First-principles data

| Formula | System | Functional | Remark | Result |
|---|---|---|---|---|
| reaction SiH2Cl2* → SiH2Cl* + Cl* on Si-terminated CoSi2(111) precovered with 2.7 Me-amd per nm² | 1.49 nm² cell, Me-amd: N,N'-dimethylacetamidinate | harmonic transition-state theory on optB88-vdW//rev-vdW-DF2 | the same calculation in rev-vdW-DF2 missed its lab check on clean surfaces' barriers; the layer has a lower arrangement that the search missed; the barrier may be too low, as DFT didn't follow the whole path | log10(k1/s⁻¹), forward step, T = 200 °C 10.2; log10(k1/s⁻¹), forward step, T = 300 °C 10.5; log10(k1/s⁻¹), forward step, T = 400 °C 10.8 |
| amorphous SiO2 with 1.4 free OH per nm² | reaction Si(tfac)3* + Htfac(g) → Si(tfac)4* + H* (on O) (tfac = trifluoroacetylacetonate) at a top Si atom (originally bonded to 4 O), 1.45 nm² cell | ωB97M-V//r2SCAN+rVV10 | not checked against measurements; a state may be metastable; another Si also takes a fifth neighbour, which the equation doesn't show; crowded by its periodic images; one patch of a glass that a learned potential made; the site is in a strained three-membered ring; the surface is metastable, as it has a lower form | reaction energy of ligand uptake -0.72 eV |
| RuO3(OH) adsorbate on the Al/Ru-terminated RuAl(110) facet | - | rev-vdW-DF2 | - | q_ads (Bader) -3.61 e; Δφ on adsorption at 1.01 nm² per adsorbate 0.10 eV; highest harmonic vibrational frequency of the adsorbate 3575 1/cm |
| gas-phase dissociative electron attachment e⁻ + Si(OMe)3(dmae) → Si(OMe)2(dmae) + OCH3⁻ | dmae: 2-dimethylaminoethoxo | r2SCAN-D4//ωB97X-D3(BJ) | not checked against measurements | 0 K thermochemical limit for the reaction 3.36 eV |
| Cl_Se in free-standing monolayer 2H-WSe2 under 2% biaxial compressive strain | - | rev-vdW-DF2 | - | stable charge state at midgap Fermi level 1 e |
| H/Si(110) (H-capped everywhere but the reacting site) | band of the antisymmetric Ge-H stretch of GeH3 bonded to Ge (one mode per cell) at the reacting site before the step GeH3* → GeH* + H2(g) (at two bonded surface atoms (Ge-GeH3 and Ge-H)), 1.3 nm² cell | r2SCAN+rVV10 | not checked against measurements | infrared intensity per cell for polarization perpendicular to the surface 0.5 km/mol |
| baddeleyite-type HfO2 | vacant O site neighboring W substituting for Hf, on the O site with 3 Hf neighbours at a mean 2.08 Å, net spin 2 μB at charge +2 and 1 μB at charge +1, in a metastable form at charge +2 and +1 | r2SCAN meta-GGA | such values missed their lab check | Franck–Condon shift dFC in charge state +2, from the geometry of charge state +1 0.93 eV; Huang–Rhys factor S for relaxation in charge state +2 from the geometry of charge state +1 34; effective phonon frequency ħΩ for charge state +2 in the +2/+1 configuration coordinate diagram 21 meV; Franck–Condon shift dFC in charge state +1, from the geometry of charge state +2 0.88 eV; Huang–Rhys factor S for relaxation in charge state +1 from the geometry of charge state +2 32; effective phonon frequency ħΩ for charge state +1 in the +2/+1 configuration coordinate diagram 21 meV |
| N on O's site near the interface of Al2O3 on Al0.25Ga0.75N(0001) | 4.7 Å into the amorphous Al2O3 from interface 1, the Ga face, (0001), of Al0.25Ga0.75N against Al2O3, at a site bonded to 3 Al | r2SCAN meta-GGA | one site in one model; a metastable level in HSE06; the glass itself may hold the carrier; includes a wider rearrangement of the stack; the same calculation in HSE06 missed its lab check | E(+2/+1) − EV, with EV of Al0.25Ga0.75N 0.81 eV |
| bare, unpassivated (100) TiN | surface Ti atom (bonded to 5 N, and to N of the adsorbate; 0.1 Å below the adsorbate-free surface's top heavy atom) beside intact adsorbed HNEtMe, coverage 0.86 per nm² | r2SCAN on r2SCAN+rVV10 geometries | - | ground-state partial charge on Ti from Bader analysis 1.86 e; Bader charge on core-ionised Ti, counting the hole's positive charge 1.48 e |
| reaction TiCpCl3* → TiCpCl2* + Cl* on Al-terminated Al3Ti(110) precovered with 7.1 CH3 per nm² | 1.4 nm² cell | optB88-vdW//rev-vdW-DF2 | the same calculation in rev-vdW-DF2 missed its lab check on clean surfaces' barriers; an adsorbed state may be short-lived; the layer has a lower arrangement that the search missed; the saddle has no imaginary mode on a rigid slab; the program warned about an electronic state; the search may have missed a lower arrangement of the layer; the layer is metastable | transition-state energy relative to the adsorbed reactant 1.00 eV |
| interstitial hydrogen near the 4H-SiC(1-100)/SiO2 interface | 5.6 Å into the amorphous SiO2 from interface 2, bonded to 1 O at charge +1, bonded to 1 O at charge -1 | r2SCAN meta-GGA | one site in one model; includes a wider rearrangement of the stack; its rebonding leaves an atom further out short of a bond; involves a charge that breaks a bond of the interface's own; the H stays a proton, with its electrons on the stack's own atoms; not converged with the cell's size; its depth differs with its charge; the same calculation in HSE06 missed its lab check | Et − Ev (+1/-1), 4H-SiC 0.74 eV |
| the reaction CH3OH* → CH2OH* + H* on Ir(111) precovered with 3.9 CO per nm² | 1.03 nm² cell | RPBE//rev-vdW-DF2 | any barrier to entering the layer is left out | TS energy vs. gas-phase reactant 1.28 eV |
| an O vacancy near the interface of Al2O3 on In-terminated InAs(001) | 0.4 Å into the amorphous Al2O3 from interface 1, the upper cation-terminated (001) face of InAs against Al2O3, total charge 0, reaction: the O vacancy + H2 → 2 H on its cations | HISS + transition-state theory with a kT/h prefactor | one path at one site in one model; the H2 is bound to the site; an end point may not be fully relaxed; may include a change elsewhere in the stack; not checked against measurements | base-10 logarithm of the reverse rate constant (s⁻¹) including zero-point energy at 125 °C -1.5; base-10 logarithm of the reverse rate constant (s⁻¹) including zero-point energy at 400 °C 4.6 |
| fragmentation of adsorbed SiH3N(CH3)2 into adsorbed SiH2N(CH3)2 and one hydrogen adatom on the Si-terminated (111) face of C54 TiSi2 precovered with chlorine at an areal density of 10.3 atoms/nm² | 1.36 nm² cell | harmonic transition-state theory on rev-vdW-DF2 | this method missed its lab check on clean surfaces' barriers; the surface itself rearranges; the layer rearranges into a lower form than its reference; it may split as it lands; the layer has a lower arrangement that the search missed; counts from the reactant's rearranged layer; the top may be too high, as its layer is in a higher form than the reactant's; may include a further rebuilding of the surface; may be too fast, as any rise to the separated fragments isn't counted | log10(k1/s⁻¹), forward step, T = 200 °C -2.4; log10(k1/s⁻¹), forward step, T = 300 °C 0.3; log10(k1/s⁻¹), forward step, T = 400 °C 2.1 |
| F-terminated α-Al2O3(0001) (15.3 F/nm²) | ligand transfer F* + BI3 → I* + BFI2, which hands I to a top Al atom (originally bonded to 3 O and 3 F), 1.37 nm² cell | ωB97M-V//r2SCAN+rVV10 | r2SCAN+rVV10 missed its lab check on barriers; a surface atom is also pulled from its site | activation energy from the adsorbed state 2.79 eV; energy of the TS referenced to the separated reactants 2.33 eV; reverse reaction barrier with the products still adsorbed 0.84 eV; maximum energy climb along the path through desorption, from any state to a later one 2.79 eV |
| amorphous Ta2O5 network | reaction Ta-O + H2S → Ta-SH + H-O of one molecule with one Ta-O bond, at one 1.94 Å bond picked for a low product, with the attacked Ta bonded to 6 O, and the leaving O to 2 Ta at an angle of 133° to the bond, in the product | r2SCAN+rVV10 | a learned potential made the glass; other bonds change too; the attacked bond doesn't fully break | separation between the Ta under attack and the departing O 2.22 Å; Ta···S separation of the attacked centre and the guest molecule's S 2.69 Å; S–H distance (S from the molecule, H the transferred atom) 4.36 Å; O(leaving)–H(transferred) distance 0.98 Å |